Simulation summary

formula; space group; functional; shear modulus [GPa]; Young's modulus [GPa]
kusachiite (Bi2CuO4); -; r²SCAN; 28; 73
monoclinic LiGeSi2As3; No. 12; r2SCAN+rVV10; 17; 43
trigonal Ba7AgGa5Se15 (barium silver gallium selenide); No. 159; r2SCAN+rVV10; 15; 40
YCo; R-3m; r²SCAN; 26; 68
2H-NbS2; P63/mmc; r²SCAN; 25; 61
YSc4SbAs4; I4/m; r²SCAN; 53; 132
TaMo4; I4/mmm; r²SCAN; 122; 316
orthorhombic Cs2NaAs (cesium sodium arsenide); No. 63; r2SCAN+rVV10; 6; 15
Cr16SiB15; Amm2; PBEsol; 213; 519
hexagonal Pt3AgB (platinum silver boride); No. 189; LDA; 53; 148
cubic Ca3VO4 (calcium vanadium oxide); No. 221; r2SCAN+U; 89; 216
orthorhombic Cr5Si (chromium silicide); No. 65; PBEsol; 144; 367
tetragonal Ra3Ge2Si2Se; No. 108; r2SCAN+rVV10; 22; 54
Yb2Pa2O7; Fd-3m; r²SCAN; 67; 167
monoclinic Cu28Be3Ge5 (copper beryllium germanide); No. 8; r²SCAN; 43; 119
tetragonal CaY4AgAlBi; No. 127; r²SCAN; 29; 74